When atomic N adsorbed on β-Si3N4(10-10) with 4.5 NH2 and 4.5 NH per nm² (coverage 0.76 per nm², reacted: N2H2 (with NH2 from the surface, on Si)) is calculated with r2SCAN+rVV10 (remark: not checked against measurements; other products may be lower), the adsorption energy of the reacted state relative to the gas-phase molecule (negative if exothermic) is -2.50 eV.
We ran HSE06-D3//r2SCAN+rVV10 on NF3 adsorbed on Ge(100)-(2×1), with one OH and one H on each dimer, and every OH on the same side of the row (coverage 0.78 per nm², reacted: split into NF2 (on Ge) and F (on Ge), 1 F-N bond opened) (remark: not checked against measurements; other products may be lower) and found that its adsorption energy of the reacted state relative to the gas-phase molecule (negative if exothermic) is -2.16 eV.